Calculated properties

formula, space group, theory, formation energy [eV/atom]
Cs2NaTaTeSe3, Cm, r²SCAN, -1.2
cubic ZnPdP, F-43m, RPA@r²SCAN, -0.2
W3VC4, Amm2, r²SCAN, -0.2
orthorhombic Cd2HgS2Te, Imm2, PET-OMAD-S (machine-learned potential), -0.4